Q: What does hybrid DFT (HSE06) give for rhombohedral BiIn2Ag [R3m]?
A: The electronic DOS in a window of about ±0.2 eV centered on the Fermi energy is 0.296 states/eV per atom and the ⟨vF⟩ is 11.44 10⁵ m/s.

Task: estimate the hybrid DFT (HSE06) result for hexagonal LuSeH [P-6m2].
Answer: calculated band gap 2.18 eV

Task: estimate the r2SCAN+D3(BJ) result for monoclinic Ga2In2SSe3 [Pm] ((001) biaxial strain, ε = -1.2%).
Answer: me* 0.19 m₀

Task: estimate the DFT (PBEsol) result for Mg2CdZn2Se5 [I-4m2] (+3.6% uniaxial strain along [100], other dimensions held).
Answer: hole effective mass (harmonic mean over directions) 0.316 m₀, strain-induced change in total energy 7.998 meV/atom and uniaxial stress (tension positive) 2.923 GPa